| compound | symmetry | method | enthalpy of formation [eV atom⁻¹] |
|---|---|---|---|
| ordered Mg0.2Zn0.8Cu3 | #123 | r2SCAN meta-GGA | -0.07 |
| Mg3Co2In7 | C2/c | r2SCAN meta-GGA | -0.05 |
| RbBiHgI6 | #149 | r2SCAN+rVV10 | -0.67 |
| NbSeO5 | #1 | r2SCAN+rVV10 | -1.75 |
| Li3MnN2 | Cmcm | r2SCAN meta-GGA | -0.56 |
| La2Mg3Co2Al | #8 | r2SCAN meta-GGA | -0.11 |
| C4H4N2OS | #14 | r2SCAN+rVV10 | -0.25 |
| YCu8Zn4 | #139 | r2SCAN meta-GGA | -0.14 |
| NdGeBO5 | P21/c | r2SCAN meta-GGA | -2.75 |
| Pt6SnSb | #123 | r2SCAN meta-GGA | -0.25 |
| FrBiPo2 | #166 | r2SCAN+rVV10 | -0.55 |
| SbAs2P | #160 | r2SCAN+rVV10 | 0.06 |